compound & symmetry & system & method & density of states within about 0.2 eV of the Fermi level [states/eV per atom] \\
\hline
AuCuAg & P3m1 & - & r2SCAN-L & 0.298 \\
indium telluride (In$_{3}$Te$_{4}$) & R$\bar{3}$m, no. 166 & - & LDA (VWN) & 0.280 \\
titanium molybdenum boride (Ti$_{2}$MoB$_{2}$) & P4/mbm, no. 127 & - & HSE06 hybrid DFT & 0.358 \\
AlIn3Se4 & Pm-3m & on the lattice of AlIn3Te4 & HSE06 hybrid DFT & 0.502 \\